r2SCAN+SOC predicts that a (11-20)-oriented surface of hexagonal NbCu2 intermetallic (P6/mmm) (film thickness 8.5 Å) has a work function Φ of 4.78 eV.
HSE predicts that the Nb2Ni3Si Laves phase (10-10) surface (film thickness 12.5 Å) has a work function Φ of 4.09 eV.
HSE predicts that a slab cut parallel to the (101) plane of Sc2ZrGa2 intermetallic (~12 Å thick, indexed on the ordered crystal's axes, outermost Ga replaced by Al) has a work function Φ of 3.50 eV.
MS-PBEl gives a (101)-oriented surface of tetragonal MgPd5Al4 intermetallic (P4/mmm) (film thickness 8.9 Å) a work function Φ of 4.06 eV.
HSE gives a (010)-oriented surface of monoclinic Pd5Au2Zn2 intermetallic (C2/m) (film thickness 7.9 Å) a work function Φ of 4.88 eV.
HSE12+SOC gives a (100)-oriented surface of monoclinic ScAlGe (scandium aluminum germanide) (C2/m) (film thickness 8.2 Å) a work function Φ of 3.17 eV.
r²SCAN predicts that a slab cut parallel to the (100) plane of Mg2LaSnGe (magnesium lanthanum tin germanide) (around 9 angstroms thick, outermost magnesium swapped out for aluminum) has a work function Φ of 3.32 eV.
GGA-PBEsol predicts that a (101)-oriented surface of tetragonal VIr3In2 intermetallic (P4/mmm) (film thickness 11.2 Å) has a work function Φ of 4.40 eV.
GGA-PBEsol gives substitutional Nb on the Ta site (Nb_Ta) (site 1 of 3) in a sheet of Ta5S8 (tantalum sulfide) (on 1 of 10 sublattice sites) a work function Φ of 5.81 eV.
HSE gives the (001) surface of MnAu2Sn6 (Immm) (21.4 Å film) (remark: doubtful) a work function Φ of 4.37 eV.
HSE gives a (110)-oriented surface of tetragonal Ti4TaRu5 intermetallic (P4/mmm) (film thickness 6.5 Å) a work function Φ of 4.62 eV.
LDA gives a slab cut parallel to the (100) plane of TiPdNiAu intermetallic (around 8 angstroms thick, outermost gold swapped out for cadmium) a work function Φ of 4.57 eV.